First-principles data

According to r2SCAN+rVV10, non-polar orthorhombic (Pbcn) HfO2 with Y on 3.12% of the cation sites and F on 1.56% of the anion sites (stress-free, one quasi-random Hf31YO63F cell) (remark: not checked against measurements) has a shortest edge of the pseudocubic cell of 4.916 Å, a middle edge of the pseudocubic cell of 5.213 Å and a longest edge of the pseudocubic cell of 5.714 Å. At the HSE06 ΔSCF on r2SCAN+rVV10 geometries level, a Br atom (bonded to Hf of the surface; accepting an H bond from O) of reacted HfBr4 (split into Br3Hf (on Hf and O) and Br (on Hf)) on hydroxylated monoclinic HfO2(-111), with 2.3 terminal OH and 2.3 bridging OH per nm² (coverage 0.76 per nm²) (remark: not checked against measurements; other products may be lower) shows a core-level Br 3d5/2 binding-energy shift (relative to Br bonded to Hf in gaseous HfBr4) of -3.17 eV. According to ωB97M-V//ωB97X-D3(BJ), gaseous WO(OH)⁻ (anion of: hydroxooxotungsten) (remark: a ground state's spin is unsure) has a ground-state spin multiplicity of 3. According to r2SCAN+rVV10, a surface Ti atom (bonded to 6 Si, and to 2 F of the adsorbate; level with the adsorbate-free surface's top heavy atom) beside intact adsorbed MoF6 on clean C54 TiSi2(001) surface (surface concentration Γ = 0.64 nm⁻²) (remark: the thin slab distorts; the surface is metastable, as it has a lower form; partly dissociated, with a bond stretched by over 18%; at best metastable, as a reacted form is lower; a bond of the surface opens) has a shortest bond length Ti-Si of 2.58 Å, a longest bond length Ti-Si of 2.89 Å, a shortest bond length Ti-F (to the adsorbate) of 1.98 Å and a longest bond length Ti-F (to the adsorbate) of 2.03 Å. At the rev-vdW-DF2 on r2SCAN+rVV10 geometries level, one Sn atom on suspended graphene with a hexa-vacancy comprising one hexagonal ring (remark: the same calculation in r2SCAN+rVV10 missed its lab check) shows a binding energy (at its deepest site, against the free atom, positive if bound) of 6.38 eV and an energy relative to an adatom on the pristine sheet (at its deepest site) of -5.91 eV. At the ωB97M-V with measured sublimation enthalpies and rev-vdW-DF2's formation energy of the solid level, the reaction 2 TaCl5(g) + 13/2 [AlH(CH3)2]2(g) → Ta2Al(s) + 5 Al(CH3)3(g) + 4 Al(CH3)2Cl(g) + 3 Al(CH3)Cl2(g) + 13/2 H2(g) (remark: this method missed its lab check) shows a reaction enthalpy at 298 K of -2.05 eV. At the RPBE ΔSCF on r2SCAN+rVV10 geometries level, a C atom (bonded to H, C and S, and to W of the surface; one of 2 alike) of intact adsorbed thiophene on bare W(110) (coverage 0.88 per nm²) (remark: its lab check passed, but had no case like this; at best metastable, as a reacted form is lower) shows a core-level C 1s binding energy (from the Fermi level, calibrated to one measured line) of 284.14 eV. At the HSE06-D3(BJ)//r2SCAN+rVV10 level, the reaction Ru(PhEt)(Et-chd·H)* + H2 → RuH(PhEt)* + Et-chd·H2 on amorphous TiO2 with 4.1 OH per nm², carrying the product of O-H* + Ru(PhEt)(Et-chd) → O-Ru(PhEt)(Et-chd·H)* (1.46 nm² cell) (remark: not checked against measurements; a higher saddle may lie on the way; a lower path may exist; one patch of a glass that a learned potential made; the precursor's own reaction is doubtful; the saddle may be that of another motion) shows an activation barrier (from the adsorbed state) of 1.23 eV and a transition-state energy (relative to the separated reactants) of 1.11 eV.